Simulation summary

rev-vdW-DF2 run on surface reaction chain-C6(ads) → CCCCC(ads) + C(ads) on Ru(0001), chain-C6: a chain of bare carbon atoms (remark: this method missed its lab check) finished: E_a from the adsorbed reactant = 1.09 eV
RPBE//rev-vdW-DF2 run on the reaction MoO* → Mo* + O* on Mo(110) precovered with 10.7 O per nm², 1.12 nm² cell (remark: the layer rearranges into a higher form than its reference, and a lower one may exist; an adsorbed state may be short-lived; the layer has a lower arrangement that the search missed; the saddle has no imaginary mode on a rigid slab) finished: E_a from the adsorbed reactant = 1.07 eV